Computed values

[DFT (LDA)] TiNiSb (F-43m), Pt substituting for Ni, 1 in 8 (remark: doubtful: it includes the strain energy of another functional's geometry): substitutional energy = -0.16 eV
[DFT-HSE06] HgAl₂SeTe₃ (P1): calculated largest E_g near the Fermi energy = 1.961 eV, calculated energy separation between the highest filled and lowest empty states = 1.961 eV
[DFT (LDA)] intermetallic ScAg₈Zn₂ (C2/m), (110) facet, film thickness 11.9 Å: work function Φ = 4.24 eV
[DFT-HSE06] lutetium oxyselenide (Lu₂O₂Se) (P6₃/mmc), (112̄0) facet, film thickness 5.6 Å: surface energy γ = 1.08 J/m^2
[vdW-DF-cx] potassium sodium copper phosphide (KNa₂Cu₃P₂) (R3̄m): calculated largest E_g near the Fermi energy = 0.627 eV, calculated energy separation between the highest filled and lowest empty states = 0.627 eV
[r2SCAN+rVV10] silica (SiO₂) (P6₃22), point defect Be_Si, substitution level 1/12: M_tot per cell = 2 μ_B
[DFT-r2SCAN] CaTl2Br4 (C2/m): calculated band gap = 3.67 eV
[vdW-DF] intermetallic Mg₂CuAl (P6₃/mmc), (112̄0) facet, film thickness 10.9 Å (remark: doubtful: it includes the strain energy of another functional's geometry): surface energy γ = 0.83 J/m^2
[r2SCAN+rVV10+SOC] Sn₂Ge₆Se₇Te (Pm), point defect Ge_Sn⁰ (site 1 of 2), 32-atom simulation cell, with respect to the elemental phases (remark: doubtful: it includes the strain energy of another functional's geometry): formation enthalpy = 0.47 eV
[WC] IrSiTe (P2₁/c), (100) facet, film thickness 17.3 Å: ionization energy = 5.14 eV
[r2SCAN+D3(BJ)] Sb₂Se₂Te (R3m), point defect Si_Se (6-fold site), substitution level 1/14: lattice constant a = 4.089 Å, lattice constant c = 29.54 Å, mean distance between the dopant and its 6 nearest neighbours = 2.816 Å, change in cell volume per atom = -1.239 %
[DFT-PBEsol] ordered Mg₀.₈Zn₀.₂Ag, (110) thin film, with a thickness of about 9 Å: work function Φ = 4.15 eV
[DFT-r2SCAN] indium gallium phosphide (InGa₂P₃) (Pm), point defect Te_P (site 6 of 6), substitution level 1/12: lattice constant a = 6.969 Å, length of lattice vector b = 3.997 Å, lattice constant c = 9.859 Å, mean distance between the dopant and its 4 nearest neighbours = 2.749 Å, change in cell volume per atom = 3.991 %
[HSE12s] NaSnF₂Br (P2₁/m), (010) facet, film thickness 8.1 Å: ionization energy = 6.25 eV
[DFT-PBEsol] KGeO6I (P312), (11-20) surface, 7.6 Å film: electron affinity (EA) = 5.81 eV
[HSE06+D3] HfZrSSe₃ (Cm), free-standing 2D crystal, number of layers: 3 (remark: doubtful): electron affinity (EA) = 5.06 eV
[DFT-PBEsol] calcium palladium nitride (Ca₄PdN₂) (Cmcm) (remark: doubtful): static k value = 27.3
[DFT (LDA)] La₄SbSe₂S (Imma), (110) facet, film thickness 9.1 Å: work function Φ = 3.06 eV
[DFT (LDA)] Cd4Hg3SeTe6 (P1), Sb substituting for Te (site 3 of 6), 1 in 12 (remark: doubtful: it includes the strain energy of another functional's geometry): substitutional energy = 1.26 eV
[DFT-PBEsol] intermetallic Sr₂IrAuIn₄ (Amm2), point defect V_Au⁰, 32-atom simulation cell, with respect to the elemental phases: formation enthalpy = 1.57 eV
[HSEsol] intermetallic SrMgAg (Pnma), (100) facet, film thickness 7.7 Å: work function Φ = 3.28 eV
[TASK] Al2BP3, (100) film, about 7 Å thick (on the ordered crystal's own axes), with N for the outermost P: electron affinity (EA) = 3.55 eV
[LAK] hR24-tungsten triboride (R3̄m), point defect C_B, substitution level 1/24 (remark: doubtful: it includes the strain energy of another functional's geometry): substitutional energy = 1.52 eV
[DFT-PBEsol] intermetallic Zr₂TiGa₂ (C2/m), point defect Nb_Ti, substitution level 1/7: density of states within about 0.4 eV of the Fermi energy = 0.952 states/eV per atom